Computed values

1. tin telluride (SnTe), 2D form: PBEsol electron effective mass m* 0.09 m_0
2. monoclinic ordered PbS0.375Se0.625 in Pm, no. 6, (001) in-plane biaxial strain of -0.8%: optB88-vdW (remark: doubtful) electron effective mass m* 0.14 m_0
3. orthorhombic chromium tantalate (CrTaO4) in Cmcm, no. 63: PBEsol electron effective mass m* 0.84 m_0
4. monoclinic ordered In0.5GaAl0.5O3 in Cm, no. 8, +1.6% biaxial strain parallel to (001), zero out-of-plane strain: PBE electron effective mass m* 0.22 m_0
5. HgZn3Se2Te2 in Pmm2: PBEsol (remark: doubtful: the gap is so narrow that the bands may be inverted) electron effective mass m* 0.04 m_0
6. Hf3S5Se, 2D form, biaxially strained in plane by -0.75%: RPBE electron effective mass m* 0.43 m_0
7. Sc3Y2Al3N8 in Cm: LDA electron effective mass m* 0.44 m_0
8. triclinic H12CuSnN2O6 in P-1, no. 2, (100) in-plane biaxial strain of -1.5%: PBEsol+D3 (remark: doubtful) electron effective mass m* 3.22 m_0
9. LiNbO3 in C2/m, -2.25% biaxial strain in the (010) plane, other dimensions held: PBE electron effective mass m* 1.44 m_0
10. KSb2NbO6 in P4mm: r²SCAN+rVV10 electron effective mass m* 0.56 m_0
11. tetragonal MgLaScO4 in I4mm, no. 107: SCAN electron effective mass m* 0.64 m_0
12. β-silicon nitride: PBEsol electron effective mass m* 0.50 m_0 [experiment: Si3N4 (amorphous): electron mass 0.5 m_e (film, approximate value)]
13. cubic GeHf5N8 in F-43m, no. 216: PBEsol electron effective mass m* 0.60 m_0
14. Pb3ZrHf2O9 in Amm2: PBE electron effective mass m* 0.32 m_0
15. monoclinic silicon diselenide (SiSe2) in C2, no. 5: r2SCAN electron effective mass m* 0.51 m_0
16. monoclinic GeSiAs2O in Cc, no. 9, constrained to the GeSiSb2O lattice: PBEsol electron effective mass m* 0.58 m_0